Simulation summary

Within LDA, Na2InH5 [P4/mmm] is found to have a formation energy of -0.1 eV atom⁻¹.
Pd3InSn2 [P6_3/mmc] was studied in r2SCAN-L (remark: doubtful: it includes the strain energy of another functional's geometry), where its formation energy equals -0.4 eV atom⁻¹.
Within rVV10, C10H18Br2N4O2Sn [P-1] (remark: doubtful: the cell isn't fully relaxed) is found to have a formation energy of -0.3 eV atom⁻¹.
Ba2MgSeO6 [Fm-3m] was studied in MACE-MPA-0 (machine-learned potential), where its formation energy equals -2.2 eV atom⁻¹.
Fe6CoSi7 [P4/mmm] was studied in r2SCAN (remark: doubtful: it includes the strain energy of another functional's geometry), where its formation energy equals -0.3 eV atom⁻¹.
HfAg4Zn [F-43m] was studied in WC (remark: doubtful: it includes the strain energy of another functional's geometry), where its formation energy equals 0.1 eV atom⁻¹.
AgBiSiSe4 [I-4] was studied in r2SCAN, where its formation energy equals -0.3 eV atom⁻¹.
Within r2SCAN+SOC, dihafnium sulfide [P6_3/mmc] is found to have a formation energy of -1.2 eV atom⁻¹.